First-principles data

compound & symmetry & method & result \\
\hline
AgC2Li3O6 & P1 & PBEsol & average distance between Li and its 3 nearest neighbours 1.966 Å \\
AgF3LiN3Nb2 & C2 & PBEsol & average distance between Li and its 3 nearest neighbours 1.981 Å; average distance between Ag and its 3 nearest neighbours 2.279 Å \\